Formula	System	Functional	Remark	Shift of the top interface's electron barrier from the stoichiometric interface's [eV]
ferroelectric Pca2_1 Hf0.5Zr0.5O2(001) film sandwiched between W(110) electrodes under short-circuit conditions	8 cation planes thick, ordered alloy, bcc W strained to fit the film, abrupt single-domain model, polarization counted from cubic fluorite, with Y in place of all the outermost cations and 1/2 O removed for each outermost cation at its top interface, polarized toward the top interface	r2SCAN+rVV10	not checked against measurements	-0.89